Computed values

[DFT-PBEsol] (11-20) Al5AsPSb3 surface (R3m), 4.2 Å slab: conduction band minimum below the vacuum level = 3.8 eV
[DFT (r2SCAN)] (100) GeNiTa2 surface (P21/m), 9.6 Å slab: γ_surf = 2.6 J/m^2
[PBEsol+SOC] CaLaS2, (110)-oriented slab, parent-cubic {100} orientation, thickness of about 12 Å, with replacement of the outermost calcium by magnesium: work function Φ = 2.6 eV
[DFT (r2SCAN)] MoRuTi2 (P4/mmm), neutral Ru monovacancy, 32 atoms/cell: average DOS within approximately ±0.4 eV of the Fermi level = 0.929 states/eV per atom
[DFT (r2SCAN)] Al5CdGa5O16 (Cm), neutral O monovacancy (site 1 of 12), 27-atom cell, chemical potentials of the pure elements: defect formation energy = 4.3 eV
[DFT (r2SCAN)] CoNb2 (I4/mcm): lattice constant a = 6.078 Å, unit cell dimension c = 5.000 Å, calculated density = 8.800 g cm⁻³, average nearest-neighbor distance = 2.569 Å, smallest interatomic separation = 2.500 Å
[DFT-PBEsol] Cu3AsS4 (P-43m), neutral Cu vacancy, 32-atom cell: mean outward displacement of first-shell atoms from the defect site = -0.057 Å, maximum atomic displacement in the host lattice = 0.125 Å
[r2SCAN+rVV10] AsPt5Zn (P4/mmm), P substitutional on As, 1 in every 4 substituted: average DOS within approximately ±0.4 eV of the Fermi level = 0.423 states/eV per atom
[DFT (r2SCAN)] AlCu4La2Sn3 (C222), In substitutional on Sn (4-fold site), 1 in every 9 substituted: substitution energy E_sub = 0.2 eV
[mBEEF] (111) In2Rh surface (Fm-3m), 10.9 Å slab: work function Φ = 4.2 eV
[HSE03] CHfRu3 (Pm-3m): average DOS within approximately ±0.4 eV of the Fermi level = 0.234 states/eV per atom
[r2SCAN+rVV10] (100) Cl6Cs2CuMn surface (I4/mmm), 10.8 Å slab (remark: doubtful: it includes the strain energy of another functional's geometry): γ_surf = 0.3 J/m^2